DFT results

Task: estimate the PBEsol result for an interstitial hydrogen atom in zinc-blende ZnSe (#216) (net charge +1 e) (remark: its small supercell probably lowers the symmetry; rough, as an atom is too loosely held to be harmonic).
Answer: radial force constant of the shortest H–Se pair 16.6 eV/Å², radial force constant of the shortest H–Zn pair -0.1 eV/Å², H–Zn stretching force constant for the 2nd to 4th nearest Zn atoms 0.2 eV/Å² and H–Se stretching force constant for the 2nd to 4th nearest Se atoms 0.2 eV/Å²